Computed values

PBEsol ΔSCF on r2SCAN+rVV10 geometries run on hydroxylated monoclinic HfO2(001) surface (7.6 bridging OH/nm²), Br atom (bonded to Hf of the surface; accepting 3 H bonds from O) of reacted HBr (split into Br (on Hf) and H (on O)), adsorbed at a surface density of 0.95 × 10¹⁴ per cm² (remark: not checked against measurements; other products may be lower) finished: Br 3d5/2 BE shift (reference: Br attached to H in HBr vapor) = -3.79 eV
DD-r2SCAN run on zircon-type ZrSiO4, La–Y defect pair (La_Zr–Y_Zr), charge-state-specific ground-state geometry (remark: the supercell may bias an open shell's anisotropy; not checked against measurements) finished: change in formation energy per unit tensile biaxial strain in the (001) plane for charge state -1 with the Fermi level at the valence band maximum = -443 meV/%, rate of change of the formation energy with uniaxial-stress tensile strain along [100], q = -1, Fermi energy at the valence band edge, lowest value over orientations = -225 meV/%, strain coefficient of the formation energy (tension positive) for uniaxial loading along [100] with free lateral relaxation, most positive over orientations, charge -1, Fermi level at EV = -197 meV/%
r2SCAN ΔSCF on r2SCAN+rVV10 geometries run on Si(100)-(2×1), with one H on each dimer atom, C atom (in C5H7NiO2; bonded to H and 2 C) of the adsorbed product of the step Si-H* + Ni(acac)2 → Si-Ni(acac)* + Hacac, coverage 0.85 per nm² (remark: its lab check passed, but had no case like this; the product may have lower forms) finished: binding energy Eb of the carbon 1s level with respect to the vacuum level of the surface without adsorbates (calibrated to one measured line) = 288.43 eV
rev-vdW-DF2 run on the reaction tmm* → CH2C(CH)CH2* + H* on Al/Cu-terminated η2-CuAl(001) (axes b < c < a), tmm: trimethylenemethane (remark: not checked against measurements) finished: ΔrE for separately adsorbed species = 0.92 eV